Computed values

compound, symmetry, method, result
tetragonal ordered AlP0.25As0.75, I-42m, DFT (LDA), elastic constant C13 59.86 GPa; elastic constant C33 117.5 GPa; elastic constant C44 55.56 GPa; isotropic Poisson ratio (VRH) 0.271; estimated Vickers hardness (empirical correlation) 6.449 GPa; longitudinal wave velocity of the polycrystalline aggregate 6.262 km/s
tetragonal Pt8NiPd, P4/m, DFT-PBEsol, density of states within about 0.2 eV of the Fermi energy 1.694 states/eV per atom; spin polarisation in the vicinity of the Fermi level -14.96 %; max. atomic spin moment ms 0.646 μ_B